First-principles data

AM05 run on trigonal SiGe3 (No. 156) (remark: doubtful: it includes the strain energy of another functional's geometry) finished: formation energy from the elements = 0.04 eV atom⁻¹
PBE run on Ta2Mo2O11 (R-3m) (remark: doubtful: it includes the strain energy of another functional's geometry) finished: formation energy from the elements = -2.39 eV atom⁻¹
optB86b-vdW run on orthorhombic tungsten molybdenum telluride (WMoTe4) (No. 31), two-dimensional crystal, 1 layer (remark: doubtful: it includes the strain energy of another functional's geometry) finished: formation energy from the elements = -0.07 eV atom⁻¹
r²SCAN run on trigonal CoCuSn2 intermetallic (No. 164) (remark: doubtful: it includes the strain energy of another functional's geometry) finished: formation energy from the elements = 0.08 eV atom⁻¹
PET-MAD-S 1.6 (machine-learned potential) run on TiTa2Si6 (C222) finished: formation energy from the elements = -0.49 eV atom⁻¹
SCAN run on trigonal MoSSe (No. 164) (remark: doubtful: it includes the strain energy of another functional's geometry) finished: formation energy from the elements = -0.80 eV atom⁻¹
PBEsol run on In3Ga3As5P (Cm) finished: formation energy from the elements = -0.22 eV atom⁻¹
PBEsol run on AgInCuSn (Pmn21) finished: formation energy from the elements = 0.07 eV atom⁻¹
r²SCAN run on orthorhombic titanium cobalt silicide (TiCoSi) (No. 62) (remark: doubtful: it includes the strain energy of another functional's geometry) finished: formation energy from the elements = -0.77 eV atom⁻¹
r2SCAN+rVV10 run on tetragonal SnO finished: formation energy from the elements = -1.43 eV atom⁻¹ [measured: formation enthalpy = -286 kJ/mol (tetragonal)]
r²SCAN run on ScGaO3 (R3c) (remark: doubtful: it includes the strain energy of another functional's geometry) finished: formation energy from the elements = -2.92 eV atom⁻¹
PET-OMat-S (machine-learned potential) run on rhombohedral CdGa4As4S (No. 160) finished: formation energy from the elements = -0.39 eV atom⁻¹